PBE gives Nb1 O6 Pb2 Sn1 (Pmm2) a density of states within about 0.2 eV of the Fermi level of 0.252 states/eV per atom.

PBE gives Au1 Cu1 Sn2 (P-3m1) (ε_[1-100] = +0.75%, uniaxial) (remark: doubtful: the k-mesh, or the interpolation on it, may be too coarse) a density of states within about 0.2 eV of the Fermi level of 0.339 states/eV per atom and a mean Fermi velocity of 11.02 10⁵ m/s.

rev-vdW-DF2 predicts that Pt1 S2 Se2 Ti1 (P-3m1) (remark: doubtful) has a density of states within about 0.2 eV of the Fermi level of 0.338 states/eV per atom.

r2SCAN predicts that Ca2 Sn1 (P6_3/mmc) has a density of states within about 0.2 eV of the Fermi level of 0.095 states/eV per atom.